{"compound": "baddeleyite (ZrO2)", "system": "Hf-Ca pair (Hf(Zr)–Ca(Zr)), charge -2, atom: Ca with 7 O at 2.21 to 2.41 Å, part of the defect", "method": "DFT-r2SCAN", "ground-state q_Bader(Ca) [e]": 1.56}
{"compound": "wurtzite GaN", "space_group": "P63mc", "system": "Al on Ga's site next to Ca on Ga's site, charge -1, atom: Ca with 4 N at 2.22 to 2.24 Å, part of the defect", "method": "DFT-r2SCAN", "ground-state q_Bader(Ca) [e]": 1.43}
{"compound": "TaSi2", "space_group": "P6_222, no. 180", "system": "Ca dopant on a Ta site (Ca(Ta))", "method": "DFT-r2SCAN", "net Bader charge of calcium [e]": 1.08, "μ(Ca) [μB]": 0, "relaxation volume [Å³]": 10.0, "shortest Ca-Si interatomic distance [Å]": 2.66, "shortest Ca-Ta interatomic distance [Å]": 3.25}
{"compound": "TiN", "space_group": "Fm-3m", "system": "Ca migration by the vacancy mechanism, on Ti's site, paired with a vacancy of Ti", "method": "DFT-r2SCAN", "Q_B(Ca, TS) from Bader charge analysis [e]": 1.33, "transition-state calcium magnetic moment [μB]": 0, "transition-state relaxation volume [Å³]": 11.0, "shortest Ca–N separation in the transition-state geometry [Å]": 2.21}